First-principles data

optB86b-vdW on r2SCAN geometries gives Nb diffusion by exchange with a vacancy in orthorhombic TiSi (Pnma) (on Ti's site, paired with a vacancy of Ti, axes b < c < a) (remark: not checked against measurements) a solute-vacancy binding energy (positive if they attract) of 0.10 eV.
HSE06 predicts that the (V_{As}–Sn_{Ga}) defect complex in ZB GaAs (charge +1, spin 1/2, about Cs symmetry, nucleus: Ga with 4 As at 2.45 to 2.46 Å, 4.13 Å from the atom with the most spin, mean of 2 alike) (remark: this charge is never the stable one) has a net spin on the atom (in its Voronoi cell) of 0.025 electrons, a net s spin on the atom (in its PAW sphere) of 0.007 electrons, a net p spin on the atom (in its PAW sphere) of 0.012 electrons and a net d spin on the atom (in its PAW sphere) of 0.003 electrons.
HSE06 on r2SCAN geometries gives an O atom (bonded to 2 Ga and 2 Zn; to 2 Ga and 1 Zn without the defect; 2.64 Å from the defect) at interstitial H (charge -1; as H on metal; nearest metals Ga at 1.6 Å, Ga at 2.5 Å, Zn at 2.6 Å, Ga at 2.9 Å and Ga at 3.1 Å) in amorphous Ga-Zn mixed oxide with a molar Ga-to-Zn ratio of 2:1 (remark: such values missed their lab check; a learned potential made the glass; usually not the lowest form at this charge) a quadrupole coupling C_Q of ¹⁷O of 3.73 MHz.
LAK on r2SCAN geometries gives a Zn atom (bonded to 4 O at 1.97 to 2.08 Å) in amorphous In-Zn mixed oxide with a molar In-to-Zn ratio of 5:1 (defect-free, quenched sample 4) (remark: such values missed their lab check; a learned potential made the glass) a quadrupole coupling C_Q of ⁶⁷Zn of -18.5 MHz.
RPBE predicts that a Ga dangling bond (two Sb and one O neighbours) near the interface of Al2O3 on Ga-terminated GaSb(001) (0.2 Å into the GaSb from interface 1, the upper cation-terminated (001) face of GaSb against Al2O3, total charge 0, reaction: Ga• + H2 → Ga-H + H) (remark: one path at one site in one model; not checked against measurements) has a reaction energy from separated reactants to separated products of 2.01 eV.
r2SCAN predicts that a Ga atom (neighbours O at 1.83, 1.90, 1.90, 1.98 and 2.02 Å; nearest metal Ga at 2.77 Å; 2.55 Å from the defect) at interstitial H (charge +1; as a hydroxyl; nearest metals Ga at 2.5 Å, Ga at 2.6 Å, Ga at 2.6 Å, Zn at 2.7 Å and In at 2.8 Å) in amorphous oxide with a metal composition of In:Ga:Zn = 2:3:1 (remark: such values missed their lab check; a learned potential made the glass) has a quadrupole coupling C_Q of ⁷¹Ga of -4.8 MHz and a field-gradient asymmetry η of 0.50.
r2SCAN ΔSCF predicts that a Ga atom (neighbours O at 1.84, 1.85, 1.86 and 1.98 Å; nearest metal In at 2.99 Å; 2.72 Å from the defect) at interstitial H (charge +1; as a hydroxyl; nearest metals In at 2.6 Å, In at 2.7 Å, Ga at 2.7 Å, In at 2.8 Å and In at 3.0 Å) in amorphous In-Ga-Zn oxide (In:Ga:Zn = 2:1:2) (remark: not checked against measurements; a learned potential made the glass; without the cell's charged background, about 0.2 eV higher per unit of positive charge) has a core-level Ga 2p binding-energy shift (relative to its element's mean in the defect-free film) of 0.38 eV.
G0W0@ωB97X-D3(BJ)//ωB97X-D3(BJ) gives gaseous TiF2(NMe2) (name: (dimethylamido)difluorotitanium) (remark: not checked against measurements) a binding energy of occupied level 13 (counted from the highest, with levels of like energy grouped) of 23.4 eV, a binding energy of occupied level 14 (counted from the highest, with levels of like energy grouped) of 27.8 eV and a binding energy of occupied level 15 (counted from the highest, with levels of like energy grouped) of 35.0 eV.
PBEsol gives ZnO (P63mc) (wurtzite structure, in hydrostatic tension) a hydrostatic tensile stress (at 0.8% mean linear strain) of 3.30 GPa, a hydrostatic tensile stress (at 2% mean linear strain) of 7.61 GPa, a hydrostatic tensile stress (at 4% mean linear strain) of 13.1 GPa, a hydrostatic tensile stress (at 6% mean linear strain) of 17.1 GPa, a hydrostatic tensile stress (at 8% mean linear strain) of 20.0 GPa and a hydrostatic tensile stress (at 10% mean linear strain) of 21.8 GPa.
r2SCAN gives CuAl2 (I4/mcm) (C16 structure, in tension along [110], other stresses relaxed) (remark: the structure may change to another form before the highest stress; past the first instability in r2SCAN) a stiffness of the softest long-wavelength acoustic wave (at 15% tensile strain) of -11.5 GPa and a stiffness of the softest long-wavelength acoustic wave (at 22.5% tensile strain) of -38.7 GPa.
LAK on r2SCAN geometries gives a Zn atom (bonded to 4 O; 3.66 Å from the defect) at an O vacancy (charge +2; the missing O was bonded to 2 In and 2 Zn; nearest metals In at 2.4 Å, In at 2.5 Å, Zn at 2.6 Å, Zn at 2.6 Å and Zn at 3.4 Å) in amorphous In-Zn mixed oxide with a molar In-to-Zn ratio of 1:5 (remark: such values missed their lab check; a learned potential made the glass) a quadrupole coupling C_Q of ⁶⁷Zn of 14.9 MHz.
transition-state theory on RPBE//r2SCAN+rVV10 predicts that the etch step (*Ge)GeH2Cl + HCl(g) → *GeH + GeH2Cl2(g) (HCl breaking the last Ge-Ge back bond) on Ge(111), with one H on each top Ge atom (1.25 nm² cell) (remark: r2SCAN+rVV10 missed its lab check on barriers) has a log10 of the rate of crossing the barrier in s⁻¹ (from the gas at 1 Torr, per free site, 25 °C) of -28.7, a log10 of the rate of crossing the barrier in s⁻¹ (from the gas at 1 Torr, per free site, 250 °C) of -15.0 and a log10 of the rate of crossing the barrier in s⁻¹ (from the gas at 1 Torr, per free site, 600 °C) of -7.6.